compound; system; theory; Wiberg bond order of the Ir–N(amine) bond; Ir–OH (ligand alcohol) Wiberg bond order; lowest Ir–O(H2O) WBI; maximum iridium–water bond order (Wiberg)
[Ir(C2H7NO)(H2O)4]³⁺ in aqueous solution; "octahedral, singlet, ligand bound by 1 alcohol OH and 1 amine N, protonated at coordinated alcohol O; ligand, in any protonation state: ethanolamine"; ωB97M-V/SMD//B3LYP-D4 with no outer waters; 0.55; 0.39; 0.30; 0.39